Simulation summary

m-Hf0.5Zr0.5O2 (111) slab in vacuum (P21/c, 6 cation layers), Hf and Zr in alternate planes, bare, doped with 1 Si for Hf per 49 Å² cell, dopants in the second cation layer by LDA on r2SCAN+rVV10 geometries (remark: the same calculation in r2SCAN+rVV10 missed its lab check) -> silicon segregation energy ΔE_seg (zero at the film center, negative = more stable) -0.749 eV per Si